DFT results

WC run on cobalt tungsten silicide (Co2WSi3) (space group P-4m2), neutral cobalt on the silicon site (Co(Si)) (site 2 of 3), relative to the pure elements, supercell of 24 atoms (remark: doubtful: it includes the strain energy of another functional's geometry) finished: E_form = 2.94 eV
MACE-MPA-0 (machine-learned potential) run on GeSe6Sn5 (space group C2/m) (remark: without LO-TO splitting) finished: highest optical phonon frequency at Γ = 142 1/cm
r²SCAN+SOC run on Ir8Ag5Rh (space group Amm2) (remark: doubtful: it includes the strain energy of another functional's geometry) finished: formation energy referenced to the I4/mmm phases of Ir4Rh3 and Ir4Ag3 = 63.32 meV atom⁻¹
r²SCAN run on B2Ca2Ru4SiSn3 (space group I4mm) finished: theoretical bandgap = 0.00 eV
PBEsol run on YPt2Pd3 (space group R-3m) finished: c33 = 286.1 GPa, c44 = 47.84 GPa, ν (Hill average) = 0.347, longitudinal acoustic velocity (polycrystalline average) = 4.422 km/s, polycrystalline shear wave velocity = 2.138 km/s, θD from the mean sound velocity = 283.6 K
r²SCAN run on La-Pd-Ni-Ga compound La2Pd3NiGa2 (space group P3m1) finished: N(E) within ~0.4 eV of EF = 0.571 states/eV per atom
HSE03 run on Fe2Pd8Sb (space group C2/m), (100) surface, 13.3 Å film (remark: doubtful: it includes the strain energy of another functional's geometry) finished: surface energy γ = 1.56 J/m^2
N12 run on strontium calcium gallium silicide (SrCaGaSi) (space group Amm2), neutral vacant strontium site (Va(Sr)), supercell of 28 atoms finished: N(E) within ~0.4 eV of EF = 0.489 states/eV per atom
rVV10 run on Ga4In4SeTe7 (space group Pm), neutral indium on the gallium site (In(Ga)) (site 2 of 4), relative to the pure elements, supercell of 32 atoms finished: E_form = 0.07 eV
HSE06 run on Y-Pt-Ga-Al compound YPt4GaAl2 (space group R-3m), lead-for-gallium substitution (Pb(Ga)), substitution level 1/4 finished: ΔE_sub = 3.04 eV
r²SCAN+SOC run on Pt-Al compound Pt5Al (space group Cmmm), (0 1 0)-oriented surface, slab thickness = 11.7 Å finished: surface energy γ = 1.85 J/m^2
vdW-DF-cx+U+SOC run on zinc nickel oxide (Zn3NiO4) (space group Cmmm) (remark: not the ground state) finished: maximum site-projected spin moment = 1.775 μ_B, magnitude of the largest atomic orbital magnetic moment = 0.186 μ_B
r²SCAN+rVV10 run on F8Ge2Zr (space group C2/m) finished: cell length a = 9.227 angstrom, lattice parameter b = 7.262 angstrom, c-axis lattice parameter = 5.099 angstrom, density ρ = 3.894 g cm⁻³, mean nearest-neighbour distance = 1.951 angstrom, angle β between the conventional lattice vectors a and c = 104.2 °
HSE06 run on magnesium lead tin telluride (MgPb3Sn2Te6) (space group P-1) finished: theoretical maximum gap around the Fermi energy = 0.894 eV, theoretical HOMO-LUMO energy gap ΔEHL = 0.894 eV
HSE06 run on La-Ag-Sn compound La5Ag2Sn (space group I4/mcm), potassium-for-lanthanum substitution (K(La)) (12-fold site), substitution level 1/20 finished: ΔE_sub = 1.36 eV
HSE06 run on LaPd4Ge2 (space group P42/mnm), (001) surface, 7.9 Å film finished: theoretical bandgap = 0.00 eV
MACE-MPA-0 (machine-learned potential) run on NbRuSi (space group P-62m) finished: atomic volume = 14.8 Å³ per atom
SevenNet-l3i5 (machine-learned potential) run on C2Nb4PSn (space group P-6m2) finished: bulk modulus B0 = 170 GPa
HSE06 run on BrI2Na3 (space group Immm), (0 0 1)-oriented surface, slab thickness = 13.3 Å finished: valence band maximum below the vacuum level = 6.43 eV
r²SCAN+SOC run on Sc-Pd-Cu-In compound Sc4Pd2CuIn (space group R-3m), neutral indium on the palladium site (In(Pd)), supercell of 32 atoms finished: N(E) within ~0.4 eV of EF = 0.650 states/eV per atom
r²SCAN run on yttrium gallium antimonide (YGa2Sb) (space group P4/mmm), neutral vacant yttrium site (Va(Y)), supercell of 32 atoms finished: average outward displacement of the defect's nearest neighbors = -0.154 angstrom, maximum atomic displacement in the host lattice = 0.171 angstrom
r²SCAN run on Ta-Os-Ru compound Ta4Os3Ru (space group C2) finished: density ρ = 18.03 g cm⁻³, mean nearest-neighbour distance = 2.695 angstrom, cell length a = 5.431 angstrom, lattice parameter b = 9.221 angstrom, c-axis lattice parameter = 5.435 angstrom, angle β between the conventional lattice vectors a and c = 109.2 °
LDA run on tetragonal cesium superoxide, neutral vacant oxygen site (Va(O)), 24-atom supercell, Cs-rich conditions (remark: doubtful: it includes the strain energy of another functional's geometry) finished: E_form = 0.53 eV
PET-OMat-S (machine-learned potential) run on Ba4Sr8MgIn3 (space group I4mm) finished: formation enthalpy = -0.18 eV atom⁻¹